DFT results

Au1 Br2 H1 Rb4 (#10) | r²SCAN+rVV10 | hole effective mass along b 4.2 mₑ | m* of holes at 17° from the c-axis 32 mₑ
Cu3 F5 O1 (#7) | DFT-r2SCAN | hole effective mass along b 7.1 mₑ | effective hole mass along a direction 4° from the a axis 10 mₑ | hole eff. mass (4° from ab-plane normal) 32 mₑ
Fe1 In2 O7 Sb1 (#74) | r²SCAN+U | hole mass along the a-axis 2.1 mₑ | hole effective mass along b 2.4 mₑ | hole effective mass along c 49 mₑ
TlNiIrCl₆ (thallium nickel iridium chloride) (#149) | r²SCAN+U+rVV10 | in-plane (ab) hole effective mass 4.2 mₑ | hole effective mass along c 2.8 mₑ
Li3BaTcN3 (R-3) | DFT-r2SCAN | in-plane (ab) hole effective mass 1.2 mₑ | hole effective mass along c 5.6 mₑ
Ag1 At4 Ga1 (#82) | r²SCAN+rVV10 | in-plane (ab) hole effective mass 1.0 mₑ | hole effective mass along c 1.0 mₑ
C7H8BBrO3 (P-1) | r²SCAN+rVV10 | hole effective mass at 10° from [011̄] 3.1 mₑ | hole effective mass at 16° from [11̄1̄] 6.9 mₑ
NaFePO4 (Pnma) | r²SCAN+U | hole mass along the a-axis 11 mₑ
Tl₃Sc₂US₆ (thallium scandium uranium sulfide) (#12) | DFT-r2SCAN | effective hole mass along a direction 2° from the a axis 9.0 mₑ | hole effective mass along b 14 mₑ | hole eff. mass (2° from ab-plane normal) 29 mₑ
AcInO₃ (actinium indium oxide) (#62) | DFT-r2SCAN | hole mass along the a-axis 0.81 mₑ | hole effective mass along c 1.4 mₑ | hole effective mass along b 5.9 mₑ
Ca1 Cu1 La1 S1 Se2 (#63) | DFT-r2SCAN | hole mass along the a-axis 1.4 mₑ | hole effective mass along b 1.8 mₑ | hole effective mass along c 2.4 mₑ
CuAuSe3S (P21/m) | DFT-r2SCAN | hole effective mass along b 0.38 mₑ | effective hole mass along a direction tilted 12° from the normal to the b–c plane 0.41 mₑ | m* of holes at 12° from the c-axis 1.8 mₑ
C₈H₈N₄O₂S (#9) | r²SCAN+rVV10 | hole effective mass along b 0.89 mₑ
Pb3(IO3)2Cl4 (C2/c) | DFT-r2SCAN | effective hole mass along a direction 15° from the a axis 2.3 mₑ | hole effective mass along b 2.9 mₑ | hole eff. mass (15° from ab-plane normal) 5.1 mₑ
NaNb2O4(AsO4) (P21/c) | DFT-r2SCAN | hole mass along the a-axis 2.8 mₑ | hole effective mass along b 16 mₑ
P2 Se6 Si1 (#146) | r²SCAN+rVV10 | in-plane (ab) hole effective mass 1.3 mₑ | hole effective mass along c 8.8 mₑ